DFT results

Cu₃VSeS₃ [R3m], +2.25% biaxial strain parallel to (0001) / DFT (PBEsol) / strain-induced change in total energy 4.182 meV per atom / average of the two in-plane principal stresses (tension taken as positive) 1.641 GPa
HfZrTiSiO8 [I-4m2], +1.6% biaxial strain in the (001) plane, other dimensions held / CHGNet 0.3.0 (machine-learned potential) / strain-induced change in total energy 7.480 meV per atom / average of the two in-plane principal stresses (tension taken as positive) 5.909 GPa